Computed values

[vdW-DF-C09] hexagonal ordered WS₀.₅Se₁.₅ (#187), P-6m2 order with 20% unlike pairs (remark: doubtful: it includes the strain energy of another functional's geometry): formation energy from the elements = -0.67 eV/atom
[MACE-MPA-0 (machine-learned potential)] tetragonal HfO₂: formation energy from the elements = -3.69 eV/atom [observed: HfO2 (monoclinic, P21/c): formation enthalpy = -1144.7 kJ/mol (298 K)]
[SCAN] monoclinic Pb₂Sn₄SSe₅ (#8): formation energy from the elements = -0.45 eV/atom
[DFT-PBE] B20 CoGe (#198): formation energy from the elements = -0.21 eV/atom
[SevenNet-0 (machine-learned potential)] Sn2GeSi4 (R3m): formation energy from the elements = 0.10 eV/atom
[PBE+D3(BJ)] trigonal Li₂CaSiO₄ (#164): formation energy from the elements = -2.18 eV/atom
[DFT (LDA)] trigonal ScGa₂Al₃N₆ (#156) (remark: doubtful: it includes the strain energy of another functional's geometry): formation energy from the elements = -1.45 eV/atom
[PW91] hexagonal Sc₂Tl (#194) (remark: doubtful: it includes the strain energy of another functional's geometry): formation energy from the elements = -0.28 eV/atom
[PET-MAD-S 1.6 (machine-learned potential)] trigonal Ge₂Al₂S₅ (#164) (remark: doubtful: it includes the strain energy of another functional's geometry): formation energy from the elements = -0.72 eV/atom
[DFT (LDA)] NaAg2 (Fd-3m) (remark: doubtful: it includes the strain energy of another functional's geometry): formation energy from the elements = -0.02 eV/atom
[MACE-MPA-0 (machine-learned potential)] hexagonal GeSi₅ (#187): formation energy from the elements = 0.01 eV/atom
[DFT-PBE] tetragonal Sr₂ZrHfO₆ (#124): formation energy from the elements = -3.36 eV/atom